DFT results

AM05 predicts that the (010) face of Ta₂O₅ (Pmmn, #59) (6.5-Å-thick slab) has an ionization potential of 5.42 eV.

r2SCAN meta-GGA gives a freestanding sheet of SiSeS a formation energy per atom of -0.63 eV/atom.

DFT (PBE) gives the (111) face of Cu3Au-type PtNi₃ (10.6-Å-thick slab) an average nearest-neighbor distance of 2.547 Å, a separation of the film's two opposite outermost atomic planes of 8.460 Å and a shortest interatomic distance of 2.517 Å.

WC gives a (110) film of FePt (about 8 Å thick, with Mo for the outermost Fe) (remark: doubtful) a D(E) averaged from about 0.2 eV below to about 0.2 eV above EF of 0.902 states/eV per atom, a DOS spin polarization near EF of -50.30 % and a largest on-site spin moment of 2.452 μ_B.

DFT (PBE) gives a neutral Be monovacancy (V(Be)) in α-BeSO₄ (periodic cell with 30 atoms) a total spin magnetic moment of the cell of 2 μ_B and a largest on-site spin moment of 0.294 μ_B.

rev-vdW-DF2 predicts that an I substitutional on Se (I(Se)) (site 5 of 7) in Al₈Se₇S (Pm, #6) (site fraction 1/14) (remark: doubtful: the moment doesn't fit the electron count, so bands are partly filled on this k-mesh) has a total spin magnetic moment of the cell of 0.778 μ_B and a largest on-site spin moment of 0.039 μ_B.

SCAN predicts that Y substituting for Zr in C15 ZrMo2 (Fd-3m) (1 in 8) has a D(E) averaged from about 0.4 eV below to about 0.4 eV above EF of 0.628 states/eV per atom.

DFT (PBE) predicts that Mg₃Au (P6₃/mmc, #194) has a D(E) averaged from about 0.2 eV below to about 0.2 eV above EF of 0.299 states/eV per atom.